SevenNet-l3i5 (machine-learned potential) predicts that Fe6GaSn [P-6m2] has a G_Hill of 43.71 GPa, an aggregate Young's modulus Y (VRH) of 117.9 GPa, a c11 of 189.8 GPa, a c12 of 112.7 GPa, a c13 of 87.79 GPa and a c33 of 216.3 GPa.
r2SCAN predicts that GePd₇ [Fm-3m, No. 225] (+1.2% biaxial strain in the (001) plane) has a theoretical bandgap energy of 0.00 eV.
PET-MAD-S 1.6 (machine-learned potential) predicts that CdH₆Si [R-3, No. 148] has a bulk modulus K of 21 GPa.
r2SCAN predicts that Ag₂GaIn₂Sn₃ [C222, No. 21] (+1% biaxial strain in the (100) plane) (remark: doubtful) has a density of states N(E) averaged over approximately E_F ± 0.2 eV of 0.322 states/eV per atom.